Computed values

GaN, Pt interstitial defect, charge +1, spin 1/2, about C1 symmetry, nucleus: Ga with 4 N at 1.89 to 2.10 Å and 1 Pt at 2.45 Å, 2.45 Å from the atom with the most spin by DFT-HSE06 (remark: the isotropic part lacks core polarization) => isotropic ⁶⁹Ga hyperfine coupling a -99.4 MHz, axial ⁶⁹Ga hyperfine coupling b (A∥ = a + 2b) 3.16 MHz
4H-SiC, complex of a Ga substitutional on Si and an O substitutional on C, 4H polytype, charge 0, spin 1/2, on the hexagonal site of Si and the quasi-cubic site of C, about C1 symmetry, nucleus: Ga with 3 C at 1.96 Å and 1 O at 2.15 Å, part of the defect, 3.37 Å from the atom with the most spin by r2SCAN on HSE06 geometries (remark: the isotropic part lacks core polarization; in a test radical the isotropic part was over 25% off the all-electron value) => isotropic ⁶⁹Ga hyperfine coupling a 38.8 MHz, axial ⁶⁹Ga hyperfine coupling b (A∥ = a + 2b) 9.24 MHz
beta-Ga2O3, complex of a Be substitutional on Ga and a S substitutional on O, charge 0, spin 1/2, on the Ga site with 4 O at a mean 1.84 Å and the O site with 3 Ga at a mean 1.91 Å, about Cs symmetry, nucleus: Ga with 4 O at 1.83 to 1.87 Å, 3.25 Å from the atom with the most spin, mean of 2 alike by r2SCAN on HSE06 geometries (remark: this charge is never the stable one; the isotropic part lacks core polarization; in a test radical the isotropic part was over 25% off the all-electron value) => isotropic ⁶⁹Ga hyperfine coupling a -13.0 MHz, axial ⁶⁹Ga hyperfine coupling b (A∥ = a + 2b) 0.28 MHz
monoclinic InGaZnO4 (P2/m), Os substitutional on Ga, Ga and Zn ordered in rows, charge 0, spin 3/2, about Cs symmetry, nucleus: Ga with 5 O at 1.84 to 2.24 Å, 3.44 Å from the atom with the most spin, mean of 2 alike by DFT-HSE06 (remark: the isotropic part lacks core polarization) => isotropic ⁶⁹Ga hyperfine coupling a 51.8 MHz, axial ⁶⁹Ga hyperfine coupling b (A∥ = a + 2b) 2.24 MHz
GaP, complex of a Zn substitutional on Ga and a P monovacancy, charge +1, spin 1/2, about C3v symmetry, nucleus: Ga with 4 P at 2.36 to 2.39 Å, 3.7 Å from the atom with the most spin, mean of 3 alike by DD-PBE0 on HSE06 geometries (remark: this charge is never the stable one; the isotropic part lacks core polarization) => isotropic ⁶⁹Ga hyperfine coupling a 22.3 MHz, axial ⁶⁹Ga hyperfine coupling b (A∥ = a + 2b) 2.03 MHz
GaAs, Pt substitutional on Ga, charge -2, spin 1/2, about Cs symmetry, nucleus: Ga with 4 As at 2.43 to 2.47 Å, 3.84 Å from the atom with the most spin, mean of 2 alike by DD-PBE0 on HSE06 geometries (remark: the isotropic part lacks core polarization) => isotropic ⁶⁹Ga hyperfine coupling a 123 MHz, axial ⁶⁹Ga hyperfine coupling b (A∥ = a + 2b) 5.15 MHz
AlN, complex of a Ga substitutional on Al and a N interstitial, charge +1, spin 1, about Cs symmetry, nucleus: Ga with 4 N at 1.89 to 1.96 Å, part of the defect, 1.96 Å from the atom with the most spin by PBEsol on HSE06 geometries (remark: the isotropic part lacks core polarization) => isotropic ⁶⁹Ga hyperfine coupling a 62.4 MHz, axial ⁶⁹Ga hyperfine coupling b (A∥ = a + 2b) 12.2 MHz